DFT results

We ran r2SCAN meta-GGA on ScMg2Sb (P4/mmm) and found that its plasma frequency is 4.14 eV, its rms Fermi velocity is 5.27 ×10⁵ m/s, its resistivity times mean free path is 16.5 ×10⁻¹⁶ Ω m², its lowest plasma frequency is 3.85 eV, its highest plasma frequency is 4.28 eV and its resistivity times mean free path along best axis is 15.7 ×10⁻¹⁶ Ω m².